Computed values

Task: estimate the HSE06 hybrid DFT result for a vacancy–hydrogen defect pair (V_O–H_i) in monoclinic HfO2 (charge -2, spin 1/2, on the O site with 4 Hf at a mean 2.20 Å, about C1 symmetry, nucleus: Hf with 1 H at 1.96 Å and 6 O at 2.10 to 2.31 Å, 3.22 Å from the atom with the most spin) (remark: hardly checked against measurements for such a metal; the orbital term is left out, and may be large; the isotropic part lacks core polarization).
Answer: isotropic hyperfine coupling constant of ¹⁷⁷Hf 10.9 MHz and axial part (A∥ − A_iso)/2 of the ¹⁷⁷Hf hyperfine tensor 5.53 MHz

Task: estimate the DD-PBE0 on HSE06 geometries result for oxygen-site nitrogen (NO) in tetragonal HfSiO4 in I41/amd, #141 (charge 0, spin 1/2, about Cs symmetry, nucleus: Hf with 7 O at 2.11 to 2.31 Å and 1 N at 2.27 Å, 2.27 Å from the atom with the most spin) (remark: the isotropic part lacks core polarization).
Answer: isotropic hyperfine coupling constant of ¹⁷⁷Hf -17.2 MHz and axial part (A∥ − A_iso)/2 of the ¹⁷⁷Hf hyperfine tensor -0.61 MHz